LAK run on Heusler LiPd2Ga (space group Fm-3m), neutral V_{Ga} defect, 32-atom cell (remark: doubtful) finished: electronic density of states near the Fermi level (within about 0.4 eV) = 0.282 states/eV per atom
r2SCAN+rVV10 run on C15 NbCr2, Mo_{Cr} defect, 1 in 16 (remark: doubtful) finished: electronic density of states near the Fermi level (within about 0.4 eV) = 0.927 states/eV per atom